First-principles data

Formula & Space group & Case & Theory & Remark & Result \\
\hline
amorphous In$_{2}$O$_{3}$ & - & O atom (bonded to 4 In; 2.44 Å from the defect) at interstitial H (charge -1; as H on metal; nearest metals In at 2.1 Å, In at 2.2 Å, In at 2.4 Å, In at 2.5 Å and In at 3.2 Å) & r²SCAN & not checked against measurements; a learned potential made the glass; usually not the lowest form at this charge; includes a lasting rearrangement of the glass; without the cell's charged background, about 0.2 eV higher per unit of positive charge; with the core hole its sign may differ & initial-state chemical shift of the O 1s binding energy from its mean in the defect-free film -0.43 eV; initial-state O 1s core-level shift (CLS) from the same atom's binding energy in the pristine structure -0.26 eV \\
tetragonal strontium titanium trioxide & - & vacancy on the Ti sublattice (V$_{Ti}$), μ$_{tot}$(q = -2) = 0 μB, μ$_{tot}$(q = -3) = 1 μB, q = -2 in a metastable atomic configuration & DD-r2SCAN & one charge is never the lowest (negative U); depends on the cell's size; may include a distortion of the host itself & mass-weighted atomic displacement between the relaxed -2 and -3 charge states 5.33 amu^½ Å; max. atomic displacement, -2/-3 0.97 angstrom \\
hydroxylated anatase TiO2(001), with 4.7 terminal OH per nm² & - & Ti atom (bonded to 4 Cl, and to O of the surface) of intact adsorbed TiCl4, coverage 0.78 per nm² & r2SCAN on r2SCAN+rVV10 geometries & the real surface's full reconstruction is left out; a bond of the surface opens; less sure, as electrons probably drifted into a level that the hole pulls down & Bader charge of Ti with the core hole (hole charge included) 1.85 e; change in adsorbate Bader electron population from the ground state to the core-hole state (overestimates electron transfer) 0.47 \\
protolytic elimination of HBr from SiBr$_{2}$Cl$_{2}$ + HCl to form SiBrCl$_{3}$ in the gas phase & - & - & ωB97M-V//ωB97X-D3(BJ) & this method missed its lab check on activation energies & Δ‡H at 298 K (singlet PES, referenced to separated reactants) 163.7 kJ/mol \\
Ta(NMe2)5 adsorbed on bare monoclinic HfO2(001) & - & coverage 0.95 per nm², reacted: split into TaC8H24N4 (on Hf and O) and C2H6N (on Hf), 1 Ta-N bond opened & RPBE-D3//r2SCAN+rVV10 & not checked against measurements; the clean slab may have lower forms; other products may be lower & adsorption energy of the reacted state relative to the gas-phase molecule (negative if exothermic) -2.33 eV \\
bare (0001) surface of α-Al$_{2}$O$_{3}$ & - & ligand transfer O* + COF2 → O-COF* + F*, which hands F to a top Al atom (originally bonded to 3 O), 1.37 nm² slab cell & RPBE//r2SCAN+rVV10 & not checked against measurements; a barrierless path may exist; a higher saddle may lie on the way; the saddle covers only a later part of the step & E$_{a}$ from the adsorbed state 0.21 eV; E$_{TS}$ − E$_{separated}$ reactants -0.10 eV \\
amorphous In-Ga oxide (In:Ga = 1:5) & - & O atom (bonded to 3 Ga; 3.62 Å from the defect) at an O vacancy holding one H (charge +1; as H on metal; the missing O was bonded to 1 In and 2 Ga; nearest metals Ga at 1.6 Å, Ga at 2.0 Å, In at 2.5 Å, Ga at 3.3 Å and Ga at 3.6 Å) & r²SCAN & not checked against measurements; a learned potential made the glass; without the cell's charged background, about 0.2 eV higher per unit of positive charge; with the core hole its sign may differ & initial-state chemical shift of the O 1s binding energy from its mean in the defect-free film 0.35 eV; initial-state O 1s core-level shift (CLS) from the same atom's binding energy in the pristine structure 0.07 eV \\
FeF$_{3}$ in its bulk form & R-3c & etch reaction FeF3(s) + HBr(g) → FeF2Br(g) + HF(g) & HSE06-D3(BJ)//r2SCAN+rVV10 & only r2SCAN+rVV10 has a lab check's verdict & energy of the overall reaction per atom removed 2.15 eV \\
baddeleyite (zirconium(IV) oxide) & - & complex formed by Nb on the Zr site and F at an interstitial site (Nb$_{Zr}$–F$_{i}$), charge -1, spin 1/2, about C1 symmetry, nucleus: O with 3 Zr at 2.16 to 2.24 Å and 1 Nb at 2.24 Å, 2.24 Å from the atom with the most spin & HSE & - & Fermi contact hyperfine coupling a$_{iso}$ of ¹⁷O -2.76 MHz; A$_{dip}$(¹⁷O) (A∥ = A$_{iso}$ + 2A_dip) -3.12 MHz; nuclear quadrupole coupling constant of ¹⁷O 0.43 MHz; quadrupolar asymmetry parameter η$_{Q}$ 0.28; integrated spin magnetization in the atom's Voronoi volume 0.024 electrons; p contribution to the site's PAW-sphere spin magnetisation 0.007 electrons \\
amorphous phase of In-Ga-Zn-O with 1:4:1 cation stoichiometry & - & O atom (bonded to 1 In, 2 Ga and 1 Zn; 3.27 Å from the defect) at interstitial H (charge -1; as a hydroxyl; nearest metals Zn at 2.4 Å, Ga at 2.4 Å, Ga at 2.4 Å, Ga at 2.5 Å and Ga at 2.7 Å) & r²SCAN & such values missed their lab check; a learned potential made the glass; metals trap two of the electrons, and in HSE06 such forms are almost never as stable as charge +1; includes a lasting rearrangement of the glass & C_Q(¹⁷O) -1.79 MHz; η$_{Q}$ 0.84 \\
NH$_{2}$ adsorbed on Cl-terminated Ge(111), with one Cl on each top Ge atom & - & molecular adsorbate, areal density 0.80 nm⁻² & r2SCAN+rVV10 & distant slab atoms move, so it may depend on the cell's size & minimum N-Ge distance between adsorbate N and surface Ge 1.89 angstrom; smallest H-acceptor separation among adsorbate-donated N-H···Cl hydrogen bonds 2.44 angstrom; maximum change in N–H bond length upon adsorption -0.003 angstrom \\
aluminium arsenide & F$\bar{4}$3m, no. 216 & tensile loading in the [210] direction, uniaxial stress state & r²SCAN & - & volume change at 30% tensile strain 6.5 % \\